Calculations on HfZrMoIr(110) surface (F-43m) (6.9 Å thick film) with r2SCAN+SOC yield a vacuum work function of 4.37 eV.

Calculations on Fe4Pt2Pd2Ni(100) surface (C2/m) (5.4 Å thick film) with DFT (PBEsol) yield a vacuum work function of 4.59 eV.

Calculations on a film with its surfaces parallel to the (10-10) planes of AuCu5 (~12 Å thick ({11-20} of the parent hexagonal lattice), outermost Cu replaced by Ni) with hybrid DFT (HSE06) (remark: doubtful) yield a vacuum work function of 4.28 eV.

Calculations on ScInAlN3(010) surface (C2/c) (4.7 Å thick film) with DFT (PBEsol) yield a vacuum work function of 5.01 eV.

Calculations on the (110) surface of AuCu4 (I4/mmm) (5.8 Å film) with DFT-LDA yield a vacuum work function of 5.23 eV.

Calculations on the (001) surface of YNiGa2 (Cmcm) (6.6 Å film) with SOGGA yield a vacuum work function of 3.98 eV.

Calculations on TiAgAl2(100) surface (I-4m2) (7.8 Å thick film) with hybrid DFT (HSE06) yield a vacuum work function of 4.14 eV.

Calculations on BaZnGe3(100) surface (I4mm) (4.7 Å thick film) with BLYP yield a vacuum work function of 3.04 eV.

Calculations on Ta2AlC(11-20) surface (R3m) (9.2 Å thick film) with r2SCAN+D3(BJ)-ATM+SOC yield a vacuum work function of 3.72 eV.

Calculations on Ba5Sr4(100) surface (I4/mmm) (14.3 Å thick film) with DFT (r2SCAN) yield a vacuum work function of 2.37 eV.

Calculations on an atomically thin sheet of Ta3WSe8 with DFT (PBEsol) yield a vacuum work function of 5.34 eV.

Calculations on Hf3CSb(100) surface (Cmcm) (5.2 Å thick film) with DFT (r2SCAN) yield a vacuum work function of 3.61 eV.

With HISS, we obtain for a film with its surfaces parallel to the (110) planes of MgTiZn2 (roughly 9 Å in thickness, outermost Mg sites occupied by Al) a vacuum work function of 4.51 eV.

With DFT (PBEsol), we obtain for Mg2Pt4Pd2B(101) surface (I4/mmm) (9.3 Å thick film) a vacuum work function of 5.10 eV.

Calculations on Sr2Ga3(001) surface (Cmcm) (4.3 Å thick film) with hybrid DFT (HSE06) (remark: doubtful) yield a vacuum work function of 2.59 eV.

Calculations on Mg2NbIr(110) surface (F-43m) (9.0 Å thick film) with N12 yield a vacuum work function of 3.71 eV.